Within PBEsol, Rb4MoS4 in P-43m (remark: doubtful: the gap is so narrow that the bands may be inverted) is found to have an electron effective mass m* of 0.87 m₀. Within PBEsol, orthorhombic FeS2 ((001) in-plane biaxial strain of +1%) is found to have an electron effective mass m* of 1.47 m₀. Within WC, Sr2HfTiO6 in Amm2 (shear strain of +1.5% between the [001] and [100] directions) is found to have an electron effective mass m* of 1.75 m₀. Within PBE+D2, InGaAl2S6 in P-3m1 is found to have an electron effective mass m* of 0.46 m₀. Within BLYP, Pb3HfTi2O9 in Cmmm (at 8 GPa) (remark: doubtful) is found to have an electron effective mass m* of 0.76 m₀. SnGeSi2O8 in P1 (+0.75% uniaxial strain along [001]) was studied in PBE, where its electron effective mass m* equals 0.73 m₀. Within PBEsol, rhombohedral LaAlO3 in R-3c (+3% equibiaxial strain in (11-20), other strain components zero) is found to have an electron effective mass m* of 0.68 m₀. BaSrHf2O6 in P4/mmm ((100) in-plane biaxial strain of -1%) was studied in PBEsol, where its electron effective mass m* equals 0.45 m₀. cubic As2O3 was studied in rev-vdW-DF2, where its electron effective mass m* equals 1.13 m₀. Ga2Al3P3As2 in Cm (-4.5% equibiaxial strain in (100), other strain components zero) was studied in PBE+D3, where its electron effective mass m* equals 0.33 m₀. Within PBEsol, HfGe2SiO8 in Cmmm (+3.6% uniaxial strain along [010]) is found to have an electron effective mass m* of 0.31 m₀. Li2TaNbS6 in R3 ((0001) in-plane biaxial strain of +2%) was studied in PBE, where its electron effective mass m* equals 0.54 m₀. Within r²SCAN, Ga2PAs in Cm (-3% equibiaxial strain in (100), other strain components zero) is found to have an electron effective mass m* of 0.35 m₀. Within r2SCAN+D3(BJ), Al3As2Sb in P3m1 is found to have an electron effective mass m* of 0.21 m₀. Hf2ZrTiO8 in P2/m (+1.5% [001] uniaxial strain) was studied in PBEsol (remark: doubtful), where its electron effective mass m* equals 1.49 m₀. double perovskite Sr2ZnWO6 in P2_1/c (+1.5% [010] uniaxial strain) was studied in PBEsol, where its electron effective mass m* equals 1.81 m₀. Ga5AlP5As in Cm (-1% biaxial strain in the (001) plane) was studied in LDA (remark: doubtful), where its electron effective mass m* equals 0.23 m₀. Y3In3AlGaN8 in Cm ([001] axis strained by +2.4%, remaining dimensions unchanged) was studied in LDA, where its electron effective mass m* equals 0.17 m₀. Within PBEsol, K2SiO3 in Cmc2_1 is found to have an electron effective mass m* of 0.47 m₀. GaAlO3 in R3c was studied in WC, where its electron effective mass m* equals 0.33 m₀. Within optB88-vdW, Bi4Ti3O12 in C2/m (at a pressure of 4 GPa) is found to have an electron effective mass m* of 0.40 m₀. When Si3N4 (amorphous) is measured, the electron mass is 0.5 m_e (film, approximate value). Within LDA, γ-Si3N4 ((001) in-plane biaxial strain of +1.5%) is found to have an electron effective mass m* of 0.38 m₀. InGa2AlO6 in R3 ((0001) in-plane biaxial strain of -0.5%) was studied in PBE, where its electron effective mass m* equals 0.23 m₀. Within PBE, a nanosheet of Re2Se3S (-0.75% in-plane biaxial strain) is found to have an electron effective mass m* of 1.42 m₀. Within PBE, cubic perovskite GeTiO3 (remark: doubtful) is found to have an electron effective mass m* of 0.28 m₀. Within PBE, Ga3AlAs4 in Amm2 (at a pressure of 6 GPa) is found to have an electron effective mass m* of 0.06 m₀. Within r²SCAN, La2TaNbO8 in P2 (lattice parameters set to Lu2TaNbO8 values) is found to have an electron effective mass m* of 1.97 m₀. Within LDA+U, delafossite CuTaN2 (remark: doubtful) is found to have an electron effective mass m* of 0.40 m₀. CuAsF4 in R-3m was studied in r²SCAN, where its electron effective mass m* equals 1.24 m₀. NaMg4LaAs4 in P2/m was studied in BLYP+D3, where its electron effective mass m* equals 0.41 m₀. Within AM05+U, Cu2ScGaO4 in P-3m1 is found to have an electron effective mass m* of 0.45 m₀. Within GFN1-xTB (tight binding), Ge3Si7 in Cm (-0.8% [010] uniaxial strain) (remark: doubtful: the gap is so narrow that the bands may be inverted) is found to have an electron effective mass m* of 0.33 m₀.